Crystal, System, Functional, Mo kinetic energy perpendicular to the surface at 10.65 fs [eV], Mo kinetic energy perpendicular to the surface at 22.99 fs [eV], Mo kinetic energy perpendicular to the surface at 36.33 fs [eV], Mo kinetic energy perpendicular to the surface at 48.32 fs [eV], Mo kinetic energy perpendicular to the surface at 64.24 fs [eV], Mo kinetic energy perpendicular to the surface at 81.08 fs [eV]
initially clean Mo(110) surface with N at a coverage of 3.6 × 10¹⁴ cm⁻², "recoil ejection of Mo from the surface, single MD trajectory, 11.49 eV outward normal recoil of Mo (10 Mo-Mo, 1 Mo-N surface bonds, depth 1.08 Å below the top atom), cell area 0.84 nm², 0 K", r²SCAN molecular dynamics, 10.25, 8.60, 7.44, 6.30, 4.87, 3.50